DFT results

a-Ti₃₀Si₄₅N₂₅, melt-quenched by GGA-PBEsol (remark: a learned potential made the glass) → mass-to-volume ratio m/V 3.75 g/cm^3
one tungsten atom on an unsupported, defect-free hexagonal bilayer of SiO₂ by RPBE on r2SCAN+rVV10 geometries (remark: not checked against measurements; the top is a crossing of two electronic states; a lower site may be missing; a trap on the path costs more to leave; assumes that the spin changes freely) → Eb for penetration through the sheet, from the landing site 1.60 eV